First-principles data

the transition state of the gas-phase silylation Rh(Me-amd)(CO)2 + Si2H6 → Rh(SiH3)(CO)2 + SiH3N(C(CH3)(NCH3))(CH3) (singlet path, step 1 of 2; Me-amd: N,N'-dimethylacetamidinate) was studied in ωB97X-D3(BJ), where its distance between the Rh and N atoms whose bond is broken in the reaction equals 2.06 Å, its Mayer bond order (MBO) of the Rh–N bond cleaved during the reaction equals 0.90, its scissile Si–Si bond distance equals 2.42 Å, its Mayer bond order of the silicon–silicon bond that breaks during the reaction equals 0.77, its Rh-Si internuclear distance for the bond formed in going from reactants to products equals 2.60 Å and its bond order (Mayer) of the Rh–Si bond formed on going from reactants to products equals 0.38.